Relaxed structures from a DFT study of P on Se's site in Zn4SeS3 (P-43m)

They can include metastable forms and reference structures, such as a clean host or a free molecule. Learned potentials proposed many of the starting structures, and made any amorphous part.

A periodic cell (PS18Se5Zn24, charge +1), relaxed in DD-RSH-CAM:
48
Lattice="-5.4591 -5.4591 5.4591 -5.4591 5.4591 5.4591 -5.4591 0 -10.9182" pbc="T T T"
Zn -6.894 -1.268 -9.431
Zn -6.952 1.264 -6.929
S -8.036 -2.689 -5.526
Se -5.406 0.055 -5.519
S -8.158 2.713 -5.486
Se -10.979 -0.043 -5.394
P -11.2 -4.883 -4.871
Zn -9.035 -4.333 -4.332
Zn -6.742 -1.369 -4.093
Zn -9.544 1.397 -4.098
S -11.181 -3.321 -3.319
S -8.122 0.039 -2.812
S -10.862 2.785 -2.792
S -13.629 0.019 -2.709
S -2.699 0.014 -2.659
Zn -14.82 -1.522 -1.53
Zn -12.207 1.442 -1.493
Zn -6.774 -4.026 -1.406
Zn -4.033 -1.386 -1.352
Zn -6.821 1.438 -1.402
Zn -9.481 4.073 -1.424
Zn -9.162 -1.156 -1.196
Se -10.894 -0.013 -0.056
S -8.142 -2.766 0.015
Se -5.505 -0.021 0.011
S -8.168 2.748 -0.009
Zn -9.476 -4.091 1.43
Zn -12.23 -1.467 1.364
Zn -9.49 1.415 1.386
Zn -4.176 1.408 1.439
Zn -6.879 4.108 1.411
Zn -6.835 -1.421 1.467
S -10.88 -2.75 2.704
S -8.178 0.026 2.732
S -10.862 2.753 2.72
S -5.511 -2.793 2.785
S -13.475 -0.067 2.757
S -2.959 -0.06 2.801
S -5.529 2.788 2.821
Zn -9.593 -1.311 4.009
Zn -4.17 -1.494 4.147
Zn -6.896 1.397 4.143
Zn -6.923 -4.016 4.204
S -8.417 -2.689 5.434
Se -10.912 0.04 5.5
S -8.155 2.79 5.536
Zn -7 -1.471 6.778
Zn -9.518 1.445 6.882

A periodic cell (PS18Se5Zn24, net moment 1 μB), relaxed in DD-RSH-CAM:
48
Lattice="-5.4591 -5.4591 5.4591 -5.4591 5.4591 5.4591 -5.4591 0 -10.9182" pbc="T T T"
Zn -6.841 -1.26 -9.474
S -8.235 0.015 -8.138
Zn -6.876 1.418 -6.849
S -8.217 -2.791 -5.453
Se -10.908 0.007 -5.459
Se -5.49 -0.017 -5.472
S -8.187 2.773 -5.463
Zn -6.879 -1.427 -4.063
Zn -9.517 1.429 -4.072
Zn -9.491 -4.188 -4.023
S -10.901 -2.78 -2.757
S -13.579 0.015 -2.78
S -2.763 -0.013 -2.774
S -8.195 0.004 -2.749
S -10.91 2.776 -2.74
Zn -6.829 -4.058 -1.372
Zn -9.514 -1.414 -1.424
Zn -4.06 -1.39 -1.398
Zn -14.929 -1.264 -1.393
Zn -12.291 1.417 -1.419
Zn -6.85 1.383 -1.403
Zn -9.504 4.048 -1.371
S -8.187 -2.729 -0.001
Se -10.904 -0.003 -0.018
Se -5.452 0.005 0.021
S -8.166 2.714 0.011
Zn -9.54 -4.065 1.373
Zn -12.287 -1.405 1.402
Zn -6.858 -1.4 1.415
Zn -9.509 1.389 1.404
Zn -4.066 1.432 1.419
Zn -6.839 4.067 1.399
S -5.475 -2.761 2.737
S -10.901 -2.737 2.737
S -10.914 2.724 2.731
S -13.599 -0.034 2.775
S -8.165 0.02 2.752
S -5.429 2.79 2.764
Zn -6.868 -4.166 4.051
Zn -9.496 -1.401 4.063
Zn -4.087 -1.434 4.075
Zn -6.835 1.44 4.076
S -8.175 -2.759 5.442
Se -10.873 0.011 5.477
S -8.142 2.802 5.477
Zn -6.831 -1.433 6.826
Zn -9.478 1.439 6.857
P -10.93 0.002 10.879

A periodic cell (PS18Se5Zn24, charge -1), relaxed in DD-RSH-CAM:
48
Lattice="-5.4591 -5.4591 5.4591 -5.4591 5.4591 5.4591 -5.4591 0 -10.9182" pbc="T T T"
Zn -6.865 1.405 -6.88
Se -5.457 0.006 -5.468
S -8.182 2.724 -5.469
S -8.183 -2.723 -5.449
Zn -9.601 -4.13 -4.142
Zn -6.858 -1.394 -4.07
Zn -9.526 1.416 -4.069
S -10.906 -2.722 -2.727
S -5.455 -2.723 -2.729
S -8.186 0.008 -2.732
S -2.734 0.014 -2.738
S -10.925 2.724 -2.726
Zn -6.859 -4.062 -1.402
Zn -9.526 -1.393 -1.405
Zn -4.037 -1.397 -1.399
Zn -12.336 1.406 -1.409
Zn -6.854 1.401 -1.398
Zn -9.521 4.062 -1.42
S -8.186 -2.72 -0.004
Se -10.924 0.006 -0.001
Se -5.451 0.004 -0.005
S -8.188 2.734 -0.002
Zn -1.321 -1.321 1.319
Zn -9.517 -4.06 1.395
Zn -12.338 -1.395 1.395
Zn -6.849 -1.392 1.401
Zn -9.522 1.4 1.395
Zn -4.039 1.406 1.403
Zn -6.855 4.062 1.416
S -10.921 -2.724 2.724
S -5.472 -2.721 2.724
S -13.644 0.012 2.731
S -8.188 0.008 2.729
S -2.732 -0.012 2.729
S -5.449 2.723 2.719
Zn -6.777 -4.133 4.139
Zn -9.519 -1.394 4.065
Zn -4.054 -1.407 4.054
Zn -6.851 1.417 4.064
Zn -4.138 4.138 4.137
S -8.192 -2.722 5.442
P -5.458 -5.459 5.459
Se -10.919 0.006 5.465
Se -5.46 -0.004 5.456
S -8.195 2.722 5.466
Zn -6.863 -1.407 6.86
Zn -9.513 1.405 6.878
S -8.185 -0.013 8.184

A periodic cell (PS18Se5Zn24, net moment 1 μB), relaxed in DD-RSH-CAM:
48
Lattice="-5.4591 -5.4591 5.4591 -5.4591 5.4591 5.4591 -5.4591 0 -10.9182" pbc="T T T"
Zn -6.879 1.435 -6.853
Zn -9.541 -1.435 -6.834
Se -5.494 -0.007 -5.478
S -8.205 2.784 -5.472
S -8.214 -2.779 -5.446
Zn -6.883 -1.413 -4.067
Zn -9.518 1.429 -4.082
Zn -9.523 -4.182 -4.028
S -13.581 0.024 -2.785
S -2.775 -0.024 -2.777
S -10.917 2.8 -2.779
S -10.901 -2.753 -2.737
S -8.2 0.011 -2.748
S -5.453 2.725 -2.726
Zn -6.836 -4.058 -1.378
Zn -9.514 -1.399 -1.411
Zn -4.081 -1.396 -1.407
Zn -12.301 1.441 -1.431
Zn -6.859 1.387 -1.401
Zn -9.514 4.063 -1.388
S -8.188 -2.731 0
P -16.342 0.002 -0.022
Se -10.922 0.017 -0.028
Se -5.461 -0.004 0.022
S -8.185 2.72 -0.002
Zn -9.548 -4.06 1.373
Zn -12.3 -1.395 1.393
Zn -6.86 -1.415 1.423
Zn -1.437 -1.259 1.417
Zn -9.516 1.391 1.398
Zn -4.082 1.43 1.413
Zn -6.851 4.062 1.385
S -8.175 0.01 2.744
S -10.927 2.723 2.719
S -5.457 2.773 2.746
S -5.479 -2.785 2.764
S -13.603 -0.021 2.769
S -2.791 0.029 2.78
Zn -6.903 -4.188 4.064
Zn -9.506 -1.403 4.061
Zn -6.847 1.426 4.067
S -8.18 -2.759 5.446
Se -10.883 0.01 5.476
Se -5.457 0.006 5.456
S -8.162 2.792 5.459
Zn -6.833 -1.43 6.835
Zn -9.488 1.433 6.858
Zn -9.501 -1.273 9.491

A periodic cell (PS18Se5Zn24, charge +1, net moment 2 μB), relaxed in DD-RSH-CAM:
48
Lattice="-5.4591 -5.4591 5.4591 -5.4591 5.4591 5.4591 -5.4591 0 -10.9182" pbc="T T T"
Zn -6.847 1.386 -6.852
S -8.179 -2.741 -5.502
Se -5.453 -0.01 -5.46
S -8.159 2.74 -5.47
Zn -12.286 -1.398 -4.083
Zn -6.86 -1.396 -4.061
Zn -9.509 1.419 -4.077
Zn -9.394 -4.003 -4.012
S -10.911 -2.774 -2.772
S -13.594 0.022 -2.77
S -10.919 2.804 -2.799
S -8.198 0.001 -2.747
S -2.74 -0.029 -2.714
S -5.449 2.719 -2.72
Zn -6.856 -4.059 -1.403
Zn -9.507 -1.412 -1.414
Zn -4.108 -1.407 -1.392
Zn -14.868 -1.34 -1.412
Zn -12.268 1.424 -1.448
Zn -6.864 1.385 -1.397
Zn -9.515 4.053 -1.394
S -8.191 -2.743 -0.002
Se -10.903 0.006 -0.035
Se -5.475 -0.003 0.031
S -8.184 2.729 -0.002
Zn -9.524 -4.062 1.4
Zn -12.269 -1.408 1.382
Zn -6.871 -1.42 1.417
Zn -1.512 -1.338 1.417
Zn -9.509 1.389 1.392
Zn -4.111 1.423 1.437
Zn -6.854 4.057 1.392
S -13.637 -0.03 2.708
S -8.178 0.004 2.741
S -10.928 2.717 2.715
S -5.47 -2.787 2.777
S -2.779 0.023 2.763
S -5.454 2.796 2.786
Zn -6.992 -4.014 4.036
Zn -9.523 -1.388 4.055
Zn -4.094 -1.4 4.074
Zn -6.86 1.418 4.067
P -5.451 5.372 5.434
S -8.211 -2.73 5.496
Se -10.922 0.001 5.456
Se -5.457 0.019 5.457
S -8.205 2.749 5.461
Zn -9.523 1.39 6.851

A periodic cell (PS18Se5Zn24, charge +2, atomic moments summing to 0.6 μB), relaxed in r2SCAN with forces of up to 0.14 eV/Å left:
48
Lattice="-5.4591 -5.4591 5.4591 -5.4591 5.4591 5.4591 -5.4591 0 -10.9182" pbc="T T T"
Zn -6.989 1.256 -6.86
S -8.023 -2.678 -5.54
Se -5.398 0.04 -5.523
S -8.164 2.721 -5.467
Se -10.963 -0.042 -5.38
P -11.176 -4.798 -4.756
Zn -8.985 -4.309 -4.363
Zn -6.738 -1.36 -4.083
Zn -9.542 1.412 -4.078
S -11.175 -3.286 -3.242
S -8.118 0.04 -2.807
S -10.889 2.844 -2.835
S -13.629 0.021 -2.704
S -2.723 -0.003 -2.677
Zn -14.763 -1.606 -1.606
Zn -12.182 1.459 -1.506
Zn -4.069 -1.398 -1.369
Zn -6.824 1.436 -1.402
Zn -9.471 4.076 -1.443
Zn -9.093 -1.14 -1.152
Se -10.87 -0.013 -0.079
S -8.099 -2.779 0.025
Se -5.517 -0.036 0.014
S -8.172 2.751 -0.021
Zn -9.488 -4.073 1.408
Zn -12.203 -1.456 1.361
Zn -9.472 1.401 1.38
Zn -4.207 1.375 1.442
Zn -6.881 4.098 1.39
Zn -6.84 -1.423 1.493
Zn -1.541 -1.273 1.466
S -10.876 -2.752 2.709
S -13.478 -0.059 2.724
S -10.859 2.74 2.703
S -5.501 -2.819 2.832
S -8.179 0.02 2.755
S -2.955 -0.046 2.812
S -5.533 2.771 2.801
Zn -9.577 -1.338 4.012
Zn -12.219 1.419 4.034
Zn -7.037 -3.984 4.112
Zn -6.888 1.391 4.146
Zn -4.16 -1.485 4.16
S -8.399 -2.724 5.469
Se -10.902 0.022 5.488
S -8.187 2.78 5.519
Zn -7.026 -1.421 6.77
Zn -9.527 1.423 6.883
